DFT results

fluorite-type SnO$_{2}$
functional: PW91
remark: doubtful
DOS near E$_{F}$ (about ±0.2 eV): 0.010 states/eV per atom

W$_{2}$NbGe$_{2}$Si$_{4}$ [C2/m, no. 12]
functional: r2SCAN
DOS near E$_{F}$ (about ±0.2 eV): 0.268 states/eV per atom

Heusler Ni$_{2}$FeSi [Fm$\bar{3}$m, no. 225]
functional: PBEsol
DOS near E$_{F}$ (about ±0.2 eV): 0.831 states/eV per atom
mean Fermi velocity ⟨v$_{F}$⟩: 3.417 10⁵ m/s
spin polarization near E$_{F}$: -45.89 %
largest on-site spin moment: 2.568 Bohr magnetons

HfTa [Cmmm], +1.5% shear strain between [001] and [010]
functional: PBEsol
DOS near E$_{F}$ (about ±0.2 eV): 1.692 states/eV per atom
mean Fermi velocity ⟨v$_{F}$⟩: 4.027 10⁵ m/s

cubic CaVO$_{3}$ [Pm$\bar{3}$m, no. 221], at 3 GPa
functional: PBE+U
DOS near E$_{F}$ (about ±0.2 eV): 0.265 states/eV per atom
spin polarization near E$_{F}$: 100 %

Si2CGe [R3m], +1.5% biaxial strain in the (0001) plane
functional: RPBE
DOS near E$_{F}$ (about ±0.2 eV): 0.062 states/eV per atom

CuWO3 [Pm-3m]
functional: r2SCAN
DOS near E$_{F}$ (about ±0.2 eV): 0.224 states/eV per atom

NiAs-type CrTe, -1.2% biaxial strain in the (11-20) plane
functional: BLYP
DOS near E$_{F}$ (about ±0.2 eV): 0.718 states/eV per atom
spin polarization near E$_{F}$: 34.09 %
largest on-site spin moment: 3.118 Bohr magnetons
expt.: unstrained CrTe (NiAs type, P63/mmc): ordered moment = 2.45 μB (for Cr)

InGa$_{2}$AlSe$_{6}$ [R3, no. 146], -1.6% biaxial strain in the (0001) plane
functional: PBE
remark: doubtful
DOS near E$_{F}$ (about ±0.2 eV): 0.011 states/eV per atom

Nb2ZrTi2N5 [Cm], on the lattice of Hf2ZrTi2N5
functional: rev-vdW-DF2
DOS near E$_{F}$ (about ±0.2 eV): 0.424 states/eV per atom

NbS$_{2}$, two-dimensional crystal
functional: GFN1-xTB (tight binding)
DOS near E$_{F}$ (about ±0.2 eV): 1.475 states/eV per atom

TlGaBi$_{2}$ [P$\bar{4}$m2, no. 115]
functional: PBE
remark: doubtful
DOS near E$_{F}$ (about ±0.2 eV): 0.300 states/eV per atom

Mg$_{3}$Cd [Pm$\bar{3}$m, no. 221], on the lattice of Mg3Tm
functional: PBEsol
DOS near E$_{F}$ (about ±0.2 eV): 0.495 states/eV per atom
mean Fermi velocity ⟨v$_{F}$⟩: 10.51 10⁵ m/s
VRH shear modulus G: 8.94 GPa
isotropic Young's modulus in the Voigt–Reuss–Hill (VRH) scheme: 23.05 GPa
elastic tensor component C$_{11}$: 28.97 GPa
elastic tensor component C$_{12}$: 12.87 GPa

rock-salt NbC, -4.5% biaxial strain in the (111) plane, other dimensions held
functional: PBEsol
DOS near E$_{F}$ (about ±0.2 eV): 0.331 states/eV per atom
mean Fermi velocity ⟨v$_{F}$⟩: 8.633 10⁵ m/s
E$_{strained}$ − E$_{unstrained}$: 117.3 meV atom⁻¹
average of the two in-plane principal stresses (tension taken as positive): -41.81 GPa

K$_{2}$PbBrF$_{6}$ [Fm$\bar{3}$m, no. 225]
functional: r2SCAN
DOS near E$_{F}$ (about ±0.2 eV): 0.879 states/eV per atom

Ti$_{6}$IrAg [Pm$\bar{3}$, no. 200]
functional: PBEsol
DOS near E$_{F}$ (about ±0.2 eV): 1.309 states/eV per atom

AgInBi [Imm2, no. 44], +1% uniaxial strain along [010]
functional: r2SCAN
DOS near E$_{F}$ (about ±0.2 eV): 0.403 states/eV per atom
mean Fermi velocity ⟨v$_{F}$⟩: 10.08 10⁵ m/s
σ (uniaxial, tension positive): 0.266 GPa

BaTaO$_{3}$ [Pm$\bar{3}$m, no. 221], -1% biaxial strain in the (111) plane
functional: rev-vdW-DF2
DOS near E$_{F}$ (about ±0.2 eV): 0.230 states/eV per atom
E$_{strained}$ − E$_{unstrained}$: 2.748 meV atom⁻¹
average of the two in-plane principal stresses (tension taken as positive): -3.239 GPa

TaNb$_{3}$C$_{4}$ [Pm, no. 6], on the lattice of TaNb3N4
functional: AM05
DOS near E$_{F}$ (about ±0.2 eV): 0.585 states/eV per atom

HfTiGeSi$_{3}$ [C2, no. 5], +1.5% shear strain between [001] and [010]
functional: LDA
DOS near E$_{F}$ (about ±0.2 eV): 0.339 states/eV per atom
E$_{strained}$ − E$_{unstrained}$: 0.806 meV atom⁻¹
shear stress σ$_{s}$: 1.161 GPa

Ti$_{3}$VC$_{2}$N$_{2}$ [R$\bar{3}$m, no. 166], +0.8% uniaxial strain along [0001]
functional: PBE
DOS near E$_{F}$ (about ±0.2 eV): 0.413 states/eV per atom
E$_{strained}$ − E$_{unstrained}$: 0.822 meV atom⁻¹
σ (uniaxial, tension positive): 3.509 GPa

VSnSe$_{4}$, two-dimensional crystal
functional: PW91
DOS near E$_{F}$ (about ±0.2 eV): 0.499 states/eV per atom
spin polarization near E$_{F}$: 64.60 %
largest on-site spin moment: 1.012 Bohr magnetons

ScY [P$\bar{6}$m2, no. 187], on the lattice of DyY
functional: SCAN
DOS near E$_{F}$ (about ±0.2 eV): 1.950 states/eV per atom
mean Fermi velocity ⟨v$_{F}$⟩: 2.429 10⁵ m/s

Pd
functional: LDA (VWN)
DOS near E$_{F}$ (about ±0.2 eV): 2.241 states/eV per atom
mean Fermi velocity ⟨v$_{F}$⟩: 2.820 10⁵ m/s

Ni$_{3}$Au$_{3}$Sn$_{2}$ [R3m, no. 160], at 20 GPa
functional: LDA
DOS near E$_{F}$ (about ±0.2 eV): 0.427 states/eV per atom

Ni$_{4}$PtGe$_{3}$ [Pm, no. 6], on the lattice of Ni4SiGe3
functional: PBE
DOS near E$_{F}$ (about ±0.2 eV): 0.570 states/eV per atom

LiAg$_{2}$Al [Fm$\bar{3}$m, no. 225]
functional: RPBE
DOS near E$_{F}$ (about ±0.2 eV): 0.269 states/eV per atom
mean Fermi velocity ⟨v$_{F}$⟩: 12.21 10⁵ m/s

CdCo$_{2}$O$_{3}$ [P3m1, no. 156]
functional: PBE
remark: not the ground state; doubtful
DOS near E$_{F}$ (about ±0.2 eV): 0.626 states/eV per atom
spin polarization near E$_{F}$: -80.78 %

TaNb$_{4}$N$_{5}$ [P$\bar{6}$m2, no. 187], +1% uniaxial strain along [11-20]
functional: r2SCAN
remark: doubtful
DOS near E$_{F}$ (about ±0.2 eV): 0.064 states/eV per atom

FeBi$_{2}$Se$_{4}$, two-dimensional crystal
functional: LDA
remark: doubtful
DOS near E$_{F}$ (about ±0.2 eV): 0.836 states/eV per atom

InS [P6$_{3}$/mmc, no. 194], started as NiAs type
functional: LDA
DOS near E$_{F}$ (about ±0.2 eV): 0.333 states/eV per atom
mean Fermi velocity ⟨v$_{F}$⟩: 7.404 10⁵ m/s

NbOs2 [Fd-3m]
functional: PBE
DOS near E$_{F}$ (about ±0.2 eV): 1.005 states/eV per atom